First-principles data

* thorium digermanide (ThGe2) (Cmcm): r2SCAN calculated density 8.86 g/cm3, E_hull (compound itself excluded from the hull) 23 meV per atom, E_coh 5.22 eV/atom, D(E_F) 0.33 per eV per atom [experiment: density 8.64 g/cm³ (ZrSi2 type, pycnometry)]
* RbFeTi3O8 (Cm): r2SCAN+U magnetic moment 0.00 μB/atom
* orthorhombic Sr2Ge (Pnma): r2SCAN magnetic moment 0.00 μB/atom
* CrCoB3 (Cmcm): r2SCAN magnetic moment 0.00 μB/atom